Computed values

When Pd3Au3In2 (Pmmm) (-1% uniaxial strain along [001]) is calculated with DFT (r2SCAN) (remark: doubtful: the k-mesh, or the interpolation on it, may be too coarse), the mean density of states in a window of roughly ±0.2 eV centred on EF is 0.363 states/eV per atom.
When TiTlBr6 (R-3) (on the lattice of TiInBr6) is calculated with hybrid DFT (HSE06), the mean density of states in a window of roughly ±0.2 eV centred on EF is 0.333 states/eV per atom.
We ran DFT (LDA) on UIr3 intermetallic (Pm-3m) and found that its mean density of states in a window of roughly ±0.2 eV centred on EF is 0.923 states/eV per atom, its mean Fermi velocity ⟨vF⟩ is 2.702 10⁵ m/s, its G_Hill is 139.9 GPa, its Young's modulus (Voigt–Reuss–Hill average) is 365.3 GPa, its single-crystal elastic constant C11 is 483.4 GPa and its single-crystal elastic constant C12 is 228.9 GPa.
We ran vdW-DF-cx on cubic perovskite BaNbO3 (at 3 GPa) and found that its mean density of states in a window of roughly ±0.2 eV centred on EF is 0.241 states/eV per atom.
We ran DFT-PBEsol on TiRuNi3Ga3 (Amm2) and found that its mean density of states in a window of roughly ±0.2 eV centred on EF is 0.636 states/eV per atom.
We ran r²SCAN+rVV10 on MoW2S4Se2 (P-3m1) and found that its mean density of states in a window of roughly ±0.2 eV centred on EF is 0.377 states/eV per atom.
When MnFe (P4/mmm) is calculated with r²SCAN+rVV10 (remark: doubtful), the mean density of states in a window of roughly ±0.2 eV centred on EF is 1.392 states/eV per atom and the mean Fermi velocity ⟨vF⟩ is 3.315 10⁵ m/s.
When Ta2MoRe intermetallic (Fm-3m) is calculated with DFT-PBEsol, the mean density of states in a window of roughly ±0.2 eV centred on EF is 0.481 states/eV per atom, the mean Fermi velocity ⟨vF⟩ is 7.018 10⁵ m/s, the G_Hill is 126.4 GPa, the Young's modulus (Voigt–Reuss–Hill average) is 329.5 GPa, the single-crystal elastic constant C11 is 483.3 GPa and the single-crystal elastic constant C12 is 176.3 GPa.
We ran DFT-PBEsol on Sc2TiN3 (scandium titanium nitride) (P-3m1) and found that its mean density of states in a window of roughly ±0.2 eV centred on EF is 0.221 states/eV per atom.
We ran DFT-PBEsol on IrSi2 (iridium silicide) (C2/m) (lattice parameters set to IrGe2 values) and found that its mean density of states in a window of roughly ±0.2 eV centred on EF is 0.335 states/eV per atom.
We ran DFT (LDA) on In4AlN3As2 (Cm) (under uniaxial strain of -1% in the [010] direction) and found that its mean density of states in a window of roughly ±0.2 eV centred on EF is 0.095 states/eV per atom.
We ran rev-vdW-DF2 on W2SnS6 (P3m1) (-1% biaxial strain in the (0001) plane) and found that its mean density of states in a window of roughly ±0.2 eV centred on EF is 0.120 states/eV per atom, its total energy per atom referenced to zero strain is 3.257 meV per atom and its average in-plane stress (tensile positive) is -2.416 GPa.